Simulation summary

AgBi2F12 (#2); r2SCAN+rVV10; NN Bi–F separation 1.97 Å; NN Ag–F separation 2.11 Å
Ba3Y2O6 (#139); DFT (r2SCAN); energy above the ground-state hull 48 meV per atom; cohesive energy 6.09 eV/atom; theoretical density 5.54 g/cm³
Ru2Ge3 (P-4c2); r2SCAN + SOC (remark: The undoped crystal's own electrons and holes change the coefficient by 10 μV/K or more up to 10¹⁸ per cm³ at 600 K and up to 10¹⁹ at 900 K, and the second set's often at heavier doping and lower temperature too. Those values hang on the gap, and on giving electrons and holes the same relaxation time. HSE06 gives these bands a gap of 0.78 eV); S (undoped, τ ∝ 1/DOS, 300 K) 770 uV/K; S (undoped, τ ∝ 1/DOS, 600 K) 385 uV/K; S (undoped, τ ∝ 1/DOS, 900 K) 258 uV/K
AlSb (aluminum antimonide) (#136); HSE06 + SOC; S (undoped, τ ∝ 1/DOS, 600 K) -453 uV/K; S (undoped, τ ∝ 1/DOS, 900 K) -334 uV/K
Al2(HPO3)3 (aluminum phosphite) (#176); DFT (r2SCAN); root-mean-square displacement of Al along one axis at 298 K 0.085 Å; root-mean-square displacement of H along one axis at 298 K 0.157 Å; root-mean-square displacement of P along one axis at 298 K 0.079 Å; root-mean-square displacement of O along one axis at 298 K 0.102 Å
Sn3GeS4 (Pm), at 600 K; r2SCAN+rVV10; median mean free path of heat-carrying phonons 7.2 nm; median group speed of heat-conducting phonon modes 1.7 km s⁻¹; median τ_ph (heat carriers) 4.0 ps
Ti3GeN2 (#194); DFT (r2SCAN); SC gap 0.47 meV; relative spread of the superconducting gap 54 %; superconducting London penetration depth 67 nm; superconducting coherence length 110 nm; phonon-enhanced Sommerfeld coefficient 9.0 mJ/(K² mol of formula units); spin-summed density of states at the Fermi energy 0.42 per eV per atom
Ga2TeS2 (#109); r2SCAN+rVV10; mean Ga on-site force constant 169 N/m; mean Te on-site force constant 103 N/m; mean S on-site force constant 157 N/m